Simulation summary

hexagonal LiCo₆Ge₆ (space group P6/mmm), DFT-r2SCAN optimised crystal structure
functional: r2SCAN with spin–orbit coupling
mean Fermi velocity: 4.40 ×10⁵ m/s

aqueous cleavage of the Si-N bond of Si(NH2)2(OH)-NHSiH3 (a cluster model of silicon nitride) by H2O2 (keeping its O-O bond), 3 additional explicit water molecules, 1 M etchant, associative mechanism
functional: ωB97M-V/C-PCM//B3LYP-D4
remark: this method missed its lab check; in ωB97M-V/SMD it lies below a neighboring minimum, so is no barrier from that side
Gibbs energy of the second transition state relative to the separated reactants (H transfer, 25 °C): 28.1 kJ/mol

the reaction Mo(PhEt)2* → Mo(cyclo[C(CHCH3)CHCHCHCHCH])(PhEt)* + H* on Mo(110) precovered with 9.1 O per nm², 1.75 nm² cell, PhEt: ethylbenzene
functional: harmonic transition-state theory on r2SCAN+rVV10//rev-vdW-DF2
remark: the same calculation in rev-vdW-DF2 missed its lab check on clean surfaces' barriers; includes a transfer of charge that depends on the cell, and is probably overstated
log10 of the forward rate constant in s⁻¹ (200 °C): 7.0
log10 of the forward rate constant in s⁻¹ (300 °C): 8.0
log10 of the forward rate constant in s⁻¹ (400 °C): 8.7

cubic rhodium (space group Fm3̄m), B atoms dispersed at random in the lattice interstices, defect-to-lattice-site ratio 5.8:100
functional: LDA on PBEsol geometries
density of states at the Fermi level: 1.3 states/(eV atom)